Li3PS3 (R3m) by evGW0+BSE -> binding energy of the lowest Q = 0 exciton 0.917 eV, lowest bright exciton energy 3.803 eV, real part of the complex refractive index at 589 nm with excitonic effects 2.221
CsF5Rb4 (C2/m) by HSE06+BSE -> binding energy of the lowest Q = 0 exciton 1.234 eV, lowest bright exciton energy 6.408 eV, real part of the complex refractive index at 589 nm with excitonic effects 1.506
CaIn2O6Ti (R3), under an applied pressure of 6 GPa by HSE06+BSE (remark: doubtful: the reference from which the result counts may be unsound) -> binding energy of the lowest Q = 0 exciton 0.517 eV
Ga4S4SeTe (Imm2) by HSE06+BSE -> binding energy of the lowest Q = 0 exciton 0.365 eV, real part of the complex refractive index at 589 nm with excitonic effects 2.628